* β-Si₃N₄(0001) (6.0 NH₂/nm², 6.0 NH/nm²), N atom (in C4H12HfN2; bonded to 2 C and Hf; one of 2 alike) of the adsorbed product of the step N-H* + N-Hf(NMe2)3* → (N)2Hf(NMe2)2* + HNMe2 (earlier: Hf(NMe2)4 binds at N-H and loses NMe2 as HNMe2), areal coverage of 0.67 per square nanometer: r2SCAN on r2SCAN+rVV10 geometries (remark: the product may have lower forms) Bader charge on N in the ground state -1.31 e, Bader charge of N with the core hole (hole charge included) -1.20 e, increase in the adsorbate's Bader electron population with the core hole (an overestimate of the charge transfer) 0.19, initial-state N 1s CLS range over like atoms (max − min) 0.18 eV
* GaN (gallium nitride), N–B complex (Nᵢ–B_Ga), charge -1, atom: N with 1 B at 1.44 Å, 1 N at 1.47 Å and 1 Ga at 2.00 Å, part of the defect: r2SCAN meta-GGA ground-state Bader charge of N -1.35 e, Δq_Bader(N) relative to the pristine bulk 0.26 e
* clean InP(110), N atom (in C2H6N; bonded to 2 C, and to In of the surface) of the adsorbed product of the step SiMe3(NMe2) → SiMe3* + NMe2*, areal coverage of 0.68 per square nanometer: r2SCAN on r2SCAN+rVV10 geometries (remark: the product may have lower forms) Bader charge on N in the ground state -1.26 e, Bader charge of N with the core hole (hole charge included) -1.19 e, increase in the adsorbate's Bader electron population with the core hole (an overestimate of the charge transfer) 0.36
* pristine (0001) facet of α-phase Al₂O₃, N atom (in C9H24HfN3; bonded to 2 C and Hf) of the adsorbed product of the step Hf(NEtMe)4 → Hf(NEtMe)3* + NEtMe*, areal coverage of 0.73 per square nanometer: r2SCAN on r2SCAN+rVV10 geometries (remark: the product may have lower forms) Bader charge on N in the ground state -1.28 e, Bader charge of N with the core hole (hole charge included) -1.19 e, increase in the adsorbate's Bader electron population with the core hole (an overestimate of the charge transfer) 0.19
* Mo(110)-(2×1)-O (θ = 1/2, 3-fold hollow sites), N atom (in N2; bonded to N, and to Mo of the surface) of reacted N2O (split into N2 (on Mo) and O (on Mo)), areal coverage of 0.89 per square nanometer: r2SCAN on r2SCAN+rVV10 geometries (remark: other products may be lower) Bader charge on N in the ground state -0.52 e, Bader charge of N with the core hole (hole charge included) -0.86 e, increase in the adsorbate's Bader electron population with the core hole (an overestimate of the charge transfer) 0.95
* Ge in Fd-3m, N on Ge's site at the intrinsic stacking fault on (111), charge +1: r2SCAN (VASP) Bader charge on N at the site closest to the fault plane -1.3 e, distance from N on the site closest to the fault plane to its nearest Ge neighbor 2.120 angstrom, off-site shift Δr(N) at the site closest to the fault 0.03 angstrom, QTAIM charge of N at a site remote from the fault -1.3 e, d_min(N–Ge) far from the fault 2.137 angstrom, distance of the N atom from its ideal site in the bulk-like region far from the fault 0.00 angstrom
* amorphous SiO2 with 4.1 OH per nm², N atom (in C8H26N4Zr; bonded to 2 C and Zr; one of 2 alike) of reacted Zr(NMe2)4 (turned into C8H26N4Zr (with H2 from the slab, on O)), coverage 0.69 per nm²: r2SCAN on r2SCAN+rVV10 geometries (remark: one small patch, and a learned potential made the glass; the surface is metastable, as it has a lower form; other products may be lower) Bader charge on N in the ground state -1.30 e, Bader charge of N with the core hole (hole charge included) -1.22 e, increase in the adsorbate's Bader electron population with the core hole (an overestimate of the charge transfer) 0.13
* AlN (aluminum nitride), H–C complex (Hᵢ–C_N), charge 0, atom: N with 4 Al at 1.87 to 1.89 Å, 3.2 Å from the defect: r2SCAN meta-GGA ground-state Bader charge of N -2.40 e, Δq_Bader(N) relative to the pristine bulk 0.00 e
* bare rutile TiO2(110), N atom (in C6H18HfN3; bonded to 2 C and Hf; N-C 1.45 to 1.47 Å, N-Hf 2.07 Å) of the adsorbed product of the step Hf(NMe2)4 → Hf(NMe2)3* + NMe2*, coverage 0.87 per nm²: r2SCAN on r2SCAN+rVV10 geometries (remark: the product may have lower forms) Bader charge on N in the ground state -1.30 e, Bader charge of N with the core hole (hole charge included) -1.20 e, increase in the adsorbate's Bader electron population with the core hole (an overestimate of the charge transfer) 0.22
* bare cubic TaN(100), distorted, N atom (bonded to 2 C and Si, and to Ta of the surface; one of 2 alike) of intact adsorbed SiMe2(NMe2)2, coverage 0.65 per nm²: r2SCAN on r2SCAN+rVV10 geometries (remark: the thin slab distorts; the surface is metastable, as it has a lower form; partly dissociated, with a bond stretched by over 18%) Bader charge on N in the ground state -1.36 e
* InSb (indium antimonide) in F4̄3m, N on Sb's site at the intrinsic stacking fault on (111), q = 0: r2SCAN (VASP) Bader charge on N at the site closest to the fault plane -1.2 e, distance from N on the site closest to the fault plane to its nearest In neighbor 2.293 angstrom, off-site shift Δr(N) at the site closest to the fault 0.02 angstrom, QTAIM charge of N at a site remote from the fault -1.2 e, d_min(N–In) far from the fault 2.296 angstrom, distance of the N atom from its ideal site in the bulk-like region far from the fault 0.01 angstrom
* TiN(111), with a full layer of F in the places of the next N, surface N atom (bonded to 6 Ti; 2.3 Å below the surface's top heavy atom; one of 12 alike): r2SCAN on r2SCAN+rVV10 geometries (remark: an idealized termination) Bader charge on N in the ground state -1.85 e, Bader charge of N with the core hole (hole charge included) -1.54 e
* bare RuAl(110), N atom (bonded to H and 2 Si) of intact adsorbed SiMe3(NHSiMe3), coverage 1.00 per nm²: r2SCAN on r2SCAN+rVV10 geometries (remark: at best metastable, as a reacted form is lower) Bader charge on N in the ground state -1.98 e, Bader charge of N with the core hole (hole charge included) -1.58 e, increase in the adsorbate's Bader electron population with the core hole (an overestimate of the charge transfer) 0.38
* bare W(110), N atom (bonded to 2 C and Hf, and to W of the surface; one of 3 alike) of intact adsorbed Hf(NMe2)4, coverage 0.88 per nm²: r2SCAN on r2SCAN+rVV10 geometries (remark: at best metastable, as a reacted form is lower) Bader charge on N in the ground state -1.30 e, Bader charge of N with the core hole (hole charge included) -1.22 e, increase in the adsorbate's Bader electron population with the core hole (an overestimate of the charge transfer) 0.57, initial-state N 1s CLS range over like atoms (max − min) 0.22 eV
* dimerized Si(100) (2×1) with a monolayer of Cl, one on each dimer atom, N atom (in C2H6N; bonded to 2 C, and to Si of the surface; N-C 1.48 to 1.49 Å, N-surface Si 1.82 Å) of reacted Sn(NMe2)4 (split into C4H12Cl2N2Sn (with Cl2 from the slab, with no bond to the surface) and 2 × C2H6N (on Si)), areal coverage of 0.85 per square nanometer: r2SCAN on r2SCAN+rVV10 geometries (remark: other products may be lower) Bader charge on N in the ground state -1.48 e, Bader charge of N with the core hole (hole charge included) -1.31 e, increase in the adsorbate's Bader electron population with the core hole (an overestimate of the charge transfer) 0.28
* uncovered (111) face of rhodium, N atom (in C2CoNO3; bonded to O and Co) of reacted Co(CO)3(NO) (split into C2CoNO3 (on Rh) and CO (on Rh)), areal coverage of 1.01 per square nanometer: r2SCAN on r2SCAN+rVV10 geometries (remark: other products may be lower) Bader charge on N in the ground state 0.28 e, Bader charge of N with the core hole (hole charge included) -0.30 e, increase in the adsorbate's Bader electron population with the core hole (an overestimate of the charge transfer) 1.01
* added nitrogen atom in amorphous Ru₅₀Ta₅₀, in one cell, at the most stable site, with nearby atoms Ta 2.09, Ta 2.12, Ta 2.13, Ta 2.15, Ru 2.16, Ru 2.40 Å away: r2SCAN meta-GGA (remark: a learned potential made the glass) q_Bader(N) -1.58 e, estimated nitrogen partial volume v_N 5.1 Å^3, maximum atomic displacement in the host (occurring for Ta) 0.45 angstrom
* bare Ir(111), N atom (in C6H18N3Si; bonded to 2 C and Si) of reacted SiH(NMe2)3 (split into C6H18N3Si (on Ir) and H (on Ir)), coverage 0.98 per nm²: r2SCAN on r2SCAN+rVV10 geometries (remark: other products may be lower) Bader charge on N in the ground state -1.55 e
* gaseous 1,4-di-tert-butyl-1,4-diazabutadiene (tBu-dad), N atom (bonded to 2 C; one of 2 alike), isolated molecule: r2SCAN on r2SCAN+rVV10 geometries Bader charge on N in the ground state -1.21 e, Bader charge of N with the core hole (hole charge included) -1.13 e
* aminated m-HfO₂(001) (3.8 μ-NH₂ nm⁻², 3.8 μ-OH nm⁻²), surface N atom (bonded to H and 2 Hf, and to Si of the adsorbate; level with the adsorbate-free surface's top heavy atom) beside the adsorbed product of the step N-H* + SiMe3(NMe2) → N-SiMe3* + HNMe2, areal coverage of 0.95 per square nanometer: r2SCAN on r2SCAN+rVV10 geometries (remark: the surface is metastable, as it has a lower form; the product may have lower forms) Bader charge on N in the ground state -1.76 e, Bader charge of N with the core hole (hole charge included) -1.47 e
* Ru(0001), with a full layer of H in fcc hollows, N atom (bonded to 2 H, and to 2 Ru of the surface) of intact adsorbed NH2, coverage 0.99 per nm²: r2SCAN on r2SCAN+rVV10 geometries (remark: at best metastable, as a reacted form is lower; a bond of the surface opens) Bader charge on N in the ground state -1.14 e, Bader charge of N with the core hole (hole charge included) -1.20 e, increase in the adsorbate's Bader electron population with the core hole (an overestimate of the charge transfer) 0.64
* gaseous tricarbonyl(nitrosyl)cobalt (Co(CO)3(NO)), N atom (bonded to O and Co), isolated-molecule calculation: r2SCAN on r2SCAN+rVV10 geometries Bader charge on N in the ground state 0.24 e, Bader charge of N with the core hole (hole charge included) -0.24 e
* TiN(001)/ZrO₂(010)/TiN(001) heterostructure with ZrO₂ in the monoclinic phase, N atom (bonded to 5 Ti at 2.12 to 2.27 Å and 1 Zr at 2.27 Å; in the electrode's outer plane) in a stack: r2SCAN meta-GGA (remark: one small model of the interface; the stack has a lower, rebuilt form; the stack's own moments are left out) Bader charge on N in the ground state -1.83 e
* sinoite (disilicon dinitride oxide), vacancy–N complex (Va_O–N_O), charge -1, atom: N with 2 Si at 1.62 Å, part of the defect: r2SCAN meta-GGA ground-state Bader charge of N -2.22 e, Δq_Bader(N) relative to the pristine bulk 0.09 e
* bare Cu(111), N atom (bonded to 3 Cu of the surface) of adsorbed atomic N, coverage 1.14 per nm²: r2SCAN on r2SCAN+rVV10 geometries Bader charge on N in the ground state -0.91 e, Bader charge of N with the core hole (hole charge included) -1.02 e, increase in the adsorbate's Bader electron population with the core hole (an overestimate of the charge transfer) 1.11
* SiC (silicon carbide) in P6₃mc, N on C's site at the stacking fault (4,1) on (0001), polytype 4H, Zhdanov numbers along the outward normal of the Si face, net charge +1: r2SCAN (VASP) Bader charge on N at the site closest to the fault plane -2.3 e, distance from N on the site closest to the fault plane to its nearest Si neighbor 1.906 angstrom, off-site shift Δr(N) at the site closest to the fault 0.00 angstrom, QTAIM charge of N at a site remote from the fault -2.3 e, d_min(N–Si) far from the fault 1.907 angstrom, distance of the N atom from its ideal site in the bulk-like region far from the fault 0.00 angstrom
* gaseous (tert-butylimido)tris(diethylamido)tantalum (Ta(NtBu)(NEt2)3), N atom (bonded to 2 C and Ta; one of 3 alike), isolated-molecule calculation: r2SCAN on r2SCAN+rVV10 geometries Bader charge on N in the ground state -1.27 e, Bader charge of N with the core hole (hole charge included) -1.19 e, initial-state N 1s CLS range over like atoms (max − min) 0.12 eV
* added nitrogen atom in amorphous Ti₃₇Al₂₇C₃₆, in one cell, at the highest saddle of the easiest endless path, with nearby atoms Al 1.84, Ti 2.01, Al 2.08, Ti 2.47 Å away: r2SCAN meta-GGA (remark: a learned potential made the glass) q_Bader(N) -2.16 e, estimated nitrogen partial volume v_N 5.0 Å^3, maximum atomic displacement in the host (occurring for C) 0.32 angstrom